Calculated properties

[HISS] RuCoCuAl (space group F-43m): magnetic moment = 0.47 Bohr magnetons per atom
[DFT-HSE06] WMoGeSi3 (space group Cmcm), (010) surface, 7.9 Å film: DOS near E_F (about ±0.2 eV) = 0.234 states/eV per atom
[DFT-r2SCAN] Bi₂O₅Sr₂ (space group #14), cadmium atom occupying a bismuth lattice site (CdBi), 1 out of 8: substitution energy E_sub = 2.08 eV
[DFT-PBEsol] FeLaSi₂(11-20) slab (space group #166), 7.8 Å thick (remark: doubtful): E_vac − E_F = 3.68 eV